DFT results

## second transition state of Si-Ge bond rupture in the wet etching of SiGe by aqueous HF2⁻ (cluster model SiH(GeH3)(OH)-GeH3), 3 further explicit waters, etchant at 1 mol/L, associative path; at this point: Si-Ge breaks
ωB97M-V/SMD//B3LYP-D4 results
Wiberg bond index of the Si–Ge bond to the leaving group: 0.29
IAO partial charge of the central Si: 1.21 e
leaving Ge atom charge (IAO): -0.27 e